First-principles data

crystal & system & method & remark & result \\
\hline
non-crystalline InGaZnO$_{4}$ formed by cooling at 3 kelvin per picosecond & In atom (bonded to 5 O; to 6 O without the defect; 2.51 Å from the defect) at an O vacancy (charge +2; the missing O was bonded to 1 In, 1 Ga and 2 Zn; nearest metals Zn at 2.2 Å, In at 2.5 Å, Ga at 2.7 Å, Zn at 3.0 Å and In at 3.5 Å) & HSE06 on r2SCAN geometries & such values missed their lab check, which had only other elements; a learned potential made the glass; includes a lasting rearrangement of the glass & C_Q(¹¹⁵In) -367 MHz \\
amorphous InZnO_x (In/Zn = 1/1) & In atom (neighbours O at 2.13, 2.16, 2.27 and 2.28 Å; H at 1.79 Å; nearest metal Zn at 3.11 Å; 1.79 Å from the defect) at an O vacancy holding one H (charge +1; as H on metal; the missing O was bonded to 2 In and 1 Zn; nearest metals In at 2.0 Å, Zn at 2.1 Å, In at 2.2 Å, In at 3.1 Å and Zn at 3.7 Å) & HSE06 on r2SCAN geometries & such values missed their lab check, which had only other elements; a learned potential made the glass & C_Q(¹¹⁵In) -198 MHz; asymmetry parameter of the nuclear quadrupole interaction 0.78 \\
a-In–Ga–Zn–O with cation ratio In:Ga:Zn = 2:1:1 & In atom (with a share of the trapped electrons; neighbours O at 2.07, 2.16 and 2.28 Å; nearest metal In at 3.08 Å; 2.8 Å from the defect) at an O vacancy holding one H (charge -1; as H on metal; the missing O was bonded to 3 In and 1 Zn; nearest metals Zn at 1.8 Å, In at 2.2 Å, In at 2.7 Å, In at 2.8 Å and In at 3.4 Å) & HSE06 on r2SCAN geometries & such values missed their lab check, which had only other elements; a learned potential made the glass; it may ionize in a larger cell; metals trap two of the electrons, and in HSE06 such forms are almost never as stable as charge +1 & C_Q(¹¹⁵In) 306 MHz; asymmetry parameter of the nuclear quadrupole interaction 0.67 \\
a-In–Ga–Zn–O with cation ratio In:Ga:Zn = 3:1:2 & In atom (bonded to 5 O; 3.99 Å from the defect) at an O vacancy holding one H (charge +1; as H on metal; the missing O was bonded to 1 In, 1 Ga and 2 Zn; nearest metals Zn at 2.0 Å, Zn at 2.0 Å, In at 2.5 Å, Ga at 2.9 Å and Ga at 3.2 Å) & LAK on r2SCAN geometries & such values missed their lab check, which had only other elements; a learned potential made the glass & C_Q(¹¹⁵In) 179 MHz \\
amorphous InGaO_x (In/Ga = 3/1) & In atom (bonded to 6 O; 3.63 Å from the defect) at an O vacancy (charge +2; the missing O was bonded to 2 In and 1 Ga; nearest metals In at 2.5 Å, In at 2.6 Å, Ga at 2.9 Å, Ga at 3.1 Å and In at 3.5 Å) & LAK on r2SCAN geometries & such values missed their lab check, which had only other elements; a learned potential made the glass & C_Q(¹¹⁵In) 199 MHz \\
amorphous InZnO_x (In/Zn = 2/1) & In atom (bonded to 5 O; 3.51 Å from the defect) at an O vacancy (charge +2; the missing O was bonded to 3 In; nearest metals In at 2.1 Å, In at 2.6 Å, In at 3.4 Å, In at 3.5 Å and In at 3.5 Å) & r²SCAN & such values missed their lab check, which had only other elements; a learned potential made the glass & C_Q(¹¹⁵In) 182 MHz; asymmetry parameter of the nuclear quadrupole interaction 0.78 \\
a-In–Ga–Zn–O with cation ratio In:Ga:Zn = 4:2:3 & In atom (bonded to 5 O at 2.09 to 2.24 Å), quenched sample no. 4, free of defects & LAK on r2SCAN geometries & such values missed their lab check, which had only other elements; a learned potential made the glass & C_Q(¹¹⁵In) 224 MHz \\
amorphous In-Ga-Zn oxide (In:Ga:Zn = 3:2:1) & In atom (bonded to 6 O; 3.85 Å from the defect) at interstitial H (charge -1; as a hydroxyl; nearest metals Ga at 2.4 Å, In at 2.8 Å, In at 2.9 Å, In at 3.1 Å and Ga at 3.1 Å) & LAK on r2SCAN geometries & such values missed their lab check, which had only other elements; a learned potential made the glass; metals trap two of the electrons, and in HSE06 such forms are almost never as stable as charge +1; includes a lasting rearrangement of the glass & C_Q(¹¹⁵In) 187 MHz \\